{"compound": "amorphous InGaZnO4 (cooled at 270 K/ps)", "system": "Zn atom (bonded to 5 O; to 4 O without the defect; 2.97 Å from the defect) at interstitial H (charge -1; as H on metal; nearest metals Zn at 1.7 Å, Zn at 1.7 Å, Zn at 2.4 Å, Zn at 2.5 Å and Zn at 3.0 Å)", "method": "DFT-r2SCAN", "remark": "not checked against measurements; a learned potential made the glass; usually not the lowest form at this charge; without the cell's charged background, about 0.2 eV higher per unit of positive charge; with the core hole its sign may differ", "Zn 1s BE shift (initial state only) vs. mean Zn BE of the defect-free film [eV]": -0.49, "initial-state Zn 1s core-level binding energy shift relative to the same atom in the defect-free structure [eV]": -0.21}